DFT-r2SCAN gives Ba2EuNbO6 (space group Fm-3m) a conduction-band density-of-states effective mass of 5.4 mₑ, an effective conduction band density of states (300 K) of 3.2e+20 cm⁻³, an energy of the next same-spin conduction band above the lowest conduction band of 2.43 eV, an exchange splitting between the conduction band minima of the two spin channels of 2.32 eV, an effective hole mass of 2.2 mₑ and a hole DOS effective mass of 2.9 mₑ.
r²SCAN+rVV10 predicts that OsCl2F3 (space group P-1) has a conduction-band density-of-states effective mass of 21 mₑ, an effective conduction band density of states (300 K) of 2.4e+21 cm⁻³, an energy of the next same-spin conduction band above the lowest conduction band of 0.02 eV, an effective hole mass of 10 mₑ, a hole DOS effective mass of 13 mₑ and an effective density of states at the valence band edge at room temperature of 1.2e+21 cm⁻³.
DFT-r2SCAN predicts that manganese borohydride (Mn(BH4)2) (space group I41/acd) has a conduction-band density-of-states effective mass of 12 mₑ, an effective conduction band density of states (300 K) of 1.1e+21 cm⁻³, an energy of the next same-spin conduction band above the lowest conduction band of 0.00 eV, an effective hole mass of 4.7 mₑ, a hole DOS effective mass of 6.3 mₑ and an effective density of states at the valence band edge at room temperature of 3.9e+20 cm⁻³.
r²SCAN+U predicts that CoCrO3 (space group R-3) has a conduction-band density-of-states effective mass of 15 mₑ, an effective conduction band density of states (300 K) of 1.4e+21 cm⁻³, an energy of the next same-spin conduction band above the lowest conduction band of 0.00 eV, an effective hole mass of 5.3 mₑ, a hole DOS effective mass of 5.2 mₑ and an effective density of states at the valence band edge at room temperature of 3e+20 cm⁻³.
r²SCAN+rVV10 predicts that Li2Ba4Cd3As6 (space group Cmcm) has a conduction-band density-of-states effective mass of 0.93 mₑ, an effective conduction band density of states (300 K) of 2.3e+19 cm⁻³, an energy distance from the lowest conduction band to the next of 0.00 eV, an effective hole mass of 0.52 mₑ, a hole DOS effective mass of 1.1 mₑ and an effective density of states at the valence band edge at room temperature of 2.9e+19 cm⁻³.
DFT-r2SCAN gives Na3Sc2PuSe6 (space group C2/m) a conduction-band density-of-states effective mass of 6.8 mₑ, an effective conduction band density of states (300 K) of 4.5e+20 cm⁻³, an energy of the next same-spin conduction band above the lowest conduction band of 0.03 eV, an exchange splitting between the conduction band minima of the two spin channels of 0.37 eV, an effective hole mass of 4.7 mₑ and a hole DOS effective mass of 2.6 mₑ.
DFT-r2SCAN predicts that Cs2LiCo(CN)6 (space group Fm-3m) has a conduction-band density-of-states effective mass of 23 mₑ, an effective conduction band density of states (300 K) of 2.8e+21 cm⁻³, an energy distance from the lowest conduction band to the next of 0.00 eV, an effective hole mass of 5.2 mₑ, a hole DOS effective mass of 17 mₑ and an effective density of states at the valence band edge at room temperature of 1.7e+21 cm⁻³.
DFT-r2SCAN gives FeSeS (space group P213) a conduction-band density-of-states effective mass of 0.40 mₑ, an effective conduction band density of states (300 K) of 6.3e+18 cm⁻³, an energy distance from the lowest conduction band to the next of 0.95 eV, an effective hole mass of 7.9 mₑ, a hole DOS effective mass of 18 mₑ and an effective density of states at the valence band edge at room temperature of 2e+21 cm⁻³.
DFT-r2SCAN gives RbNp2F7 (space group Cmmm) a conduction-band density-of-states effective mass of 0.64 mₑ, an effective conduction band density of states (300 K) of 1.3e+19 cm⁻³, an energy of the next same-spin conduction band above the lowest conduction band of 0.37 eV, a hole DOS effective mass of 40 mₑ, an effective density of states at the valence band edge at room temperature of 6.3e+21 cm⁻³ and a separation of the two highest valence bands in the VBM spin channel of 0.01 eV.
r²SCAN+rVV10 predicts that C2H6N2O (space group P21/c) has a conduction-band density-of-states effective mass of 1.0 mₑ, an effective conduction band density of states (300 K) of 2.5e+19 cm⁻³, an energy distance from the lowest conduction band to the next of 0.19 eV, an effective hole mass of 4.4 mₑ, a hole DOS effective mass of 5.3 mₑ and an effective density of states at the valence band edge at room temperature of 3e+20 cm⁻³.
DFT-r2SCAN predicts that barium hexafluoroiridate(IV) (BaIrF6) (space group R-3) has a conduction-band density-of-states effective mass of 4.1 mₑ, an effective conduction band density of states (300 K) of 2.1e+20 cm⁻³, an energy of the next same-spin conduction band above the lowest conduction band of 2.95 eV, an exchange splitting between the conduction band minima of the two spin channels of 2.73 eV, an effective hole mass of 12 mₑ and a hole DOS effective mass of 13 mₑ.
DFT-r2SCAN gives aluminum selenite (Al2(SeO3)3) (space group P63/m) a conduction-band density-of-states effective mass of 4.2 mₑ, an effective conduction band density of states (300 K) of 2.1e+20 cm⁻³, an energy distance from the lowest conduction band to the next of 0.00 eV, an effective hole mass of 10 mₑ, a hole DOS effective mass of 21 mₑ and an effective density of states at the valence band edge at room temperature of 2.4e+21 cm⁻³.